Q: What does revTPSS give for Ba3ZnN2O (P4/mmm)?
A: The cell volume per atom is 21.9 Å3/atom.

Q: What does PET-OMAD-S (machine-learned potential) give for Mg2Zn3Se5 (I-4m2)?
A: The cell volume per atom is 23.8 Å3/atom.

Task: estimate the HISS result for Ti3Mo2Pt (P4/mmm).
Answer: cell volume per atom 15.4 Å3/atom

Task: estimate the r2SCAN meta-GGA result for MnFePdGa (F-43m) (remark: doubtful).
Answer: cell volume per atom 13.7 Å3/atom

Q: What does r2SCAN+D3(BJ)-ATM give for Sc2C (discandium carbide) (P-3m1) (-1% biaxial strain in the (0001) plane)?
A: The cell volume per atom is 17.5 Å3/atom.

Task: estimate the r2SCAN meta-GGA result for Be4Te3O (P-43m).
Answer: cell volume per atom 17.7 Å3/atom

Task: estimate the r2SCAN meta-GGA result for GaGeBi (R-3m).
Answer: cell volume per atom 29.0 Å3/atom

Task: estimate the r2SCAN meta-GGA result for Fe2Co (Cmmm).
Answer: cell volume per atom 11.4 Å3/atom

Q: What does DFT-LDA give for InAlPAs (P3m1)?
A: The cell volume per atom is 23.5 Å3/atom.

Task: estimate the DFT (PBEsol) result for CuGaC4N4 (P-43m).
Answer: cell volume per atom 19.4 Å3/atom

Task: estimate the OFR2 result for Sr2Cu2CdO2S2 (I4/mmm).
Answer: cell volume per atom 16.8 Å3/atom

Task: estimate the r2SCAN meta-GGA result for La2TiNbGe2 (P-4m2) (-1% biaxial strain in the (001) plane).
Answer: cell volume per atom 23.5 Å3/atom